Calculated properties

formula & symmetry & case & theory & remark & most favorable charge state for all EF from VBM to CBM [e] \\
\hline
diamond-cubic Ge & Fd-3m & N on Ge's site next to interstitial F & HSE & shallow levels aren't counted & 0 \\
wurtzite ZnO & P63mc & Na on Zn's site next to interstitial H & HSE & shallow levels aren't counted & 0 \\
c-silicon & - & N_i–N_Si & HSE & shallow levels aren't counted & 0 \\
zinc-blende gallium(III) arsenide & F-43m & Zn_Ga–In_Ga & HSE & shallow levels aren't counted & -1 \\
InGaZnO4 & P2/m & Ga on Zn's site next to Si on Ga's site, an ordered alloy & HSE & shallow levels aren't counted & 2 \\
CuAu-I ordered In0.5Ga0.5As & P-4m2 & Si_In–S_As, ordered mixed crystal & HSE & shallow levels aren't counted & 2 \\
wurtzite GaN & P63mc & B on Ga's site next to S on N's site & HSE & shallow levels aren't counted & 1 \\
2H-molybdenum disulphide & P6_3/mmc & Se_S–O_S & HSE & shallow levels aren't counted & 0 \\
4H-silicon carbide & - & C_Si–As_Si & HSE & shallow levels aren't counted & 1 \\